monoclinic Ca₂LaNbO₆ in C2/m, no. 12 by HSE06 → formation energy -3.1 eV per atom
In3Al3P2As4 in P3m1 by vdW-DF3-opt1 (remark: doubtful: it includes the strain energy of another functional's geometry) → formation energy -0.3 eV per atom
tetragonal ZrNbO₄ in I4̄m2, no. 119 by PBEsol → formation energy -3.0 eV per atom
ZnSnAs2 in Ama2 by LDA (remark: doubtful: it includes the strain energy of another functional's geometry) → formation energy -0.1 eV per atom; vs lab value: ZnSnAs2 (I-42d): formation enthalpy = -58.6 kJ/mol
CoPtIr2Si5 in P3m1 by r²SCAN → formation energy -0.4 eV per atom
InGaAl4Sb2As4 in C2/m by vdW-DF-cx (remark: doubtful: it includes the strain energy of another functional's geometry) → formation energy -0.1 eV per atom
monoclinic Cd₄Sn₃S₂Te₅ in Cm, no. 8 by PBEsol → formation energy -0.3 eV per atom
tetragonal Nb₄P₅ in I4/m, no. 87 by MACE-MPA-0 (machine-learned potential) → formation energy -0.6 eV per atom
tetragonal Hf₂RhZn₃ in P4mm, no. 99 by PBEsol → formation energy -0.3 eV per atom
Pb2Cd2S3Se in P4/mmm by PBEsol → formation energy -0.5 eV per atom
trigonal Rh₄NiMn₅ in P3m1, no. 156 by HSE06 (remark: doubtful: it includes the strain energy of another functional's geometry) → formation energy -0.1 eV per atom
tetragonal Ba₂Ni₃PdP₈ in P4̄m2, no. 115 by PBEsol → formation energy -0.7 eV per atom
cubic Ru₃Ge in Fm3̄m, no. 225 by MACE-MPA-0 (machine-learned potential) → formation energy 0.2 eV per atom
SrPdPO6 in P312 by r²SCAN → formation energy -1.8 eV per atom
monoclinic YbFe₂O₄ in C2/m, no. 12 by r²SCAN → formation energy -2.3 eV per atom
monoclinic PbPtO₄ in P2/m, no. 10 by RPA@r2SCAN (remark: doubtful: it includes the strain energy of another functional's geometry) → formation energy -0.7 eV per atom
tetragonal Ga₄BP₅ in I4̄m2, no. 119 by r²SCAN → formation energy -0.4 eV per atom
TaCd in Cmme by MACE-MPA-0 (machine-learned potential) → formation energy 0.1 eV per atom
trigonal SrY₂S₃ in P3̄m1, no. 164, started as P-3m1 (form 1) by rSCAN (remark: doubtful: it includes the strain energy of another functional's geometry) → formation energy -2.3 eV per atom
rhombohedral Mg₂CoZn₃ in R3̄m, no. 166 by AM05 (remark: doubtful: it includes the strain energy of another functional's geometry) → formation energy -0.1 eV per atom
orthorhombic BaSrZnP₂ in Cmc2₁, no. 36 by LDA → formation energy -1.0 eV per atom
tetragonal ScAu₆Bi in P4/mmm, no. 123 by BEEF-vdW → formation energy -0.2 eV per atom
rhombohedral ZrNb₃CrN₅ in R3m, no. 160 by PBEsol → formation energy -1.2 eV per atom
Fe3Co3Pd2 in Fmmm by r²SCAN (remark: doubtful: it relaxed to a cell whose proportions differ from the given one's by over 8%) → formation energy 0.0 eV per atom
Ca3La3As2PS3 in Cm by r²SCAN → formation energy -2.1 eV per atom
rhombohedral Pt₂Se₃ in R3̄m, no. 166 by r2SCAN-L (remark: doubtful: it includes the strain energy of another functional's geometry) → formation energy -0.4 eV per atom
orthorhombic SiGe₁₀C₃ in Imm2, no. 44 by PBEsol → formation energy 0.6 eV per atom
Sn2Zn3Se2Te3 in Imm2 by PET-OMAD-S (machine-learned potential) → formation energy -0.3 eV per atom
triclinic C₆H₈O₄ in P1̄, no. 2 by r2SCAN+D3(BJ) → formation energy -0.5 eV per atom
orthorhombic ordered Ga₀.₇₅Al₀.₂₅P₀.₂₅Sb₀.₇₅ in Pmm2, no. 25 by r2SCAN+SOC → formation energy -0.3 eV per atom
trigonal Mg₃Pd₄Hg₂ in P3̄m1, no. 164 by vdW-DF-cx (remark: doubtful: it includes the strain energy of another functional's geometry) → formation energy -0.5 eV per atom
monoclinic PbHgS₂ in C2/m, no. 12 by r2SCAN-L (remark: doubtful: it includes the strain energy of another functional's geometry) → formation energy -0.4 eV per atom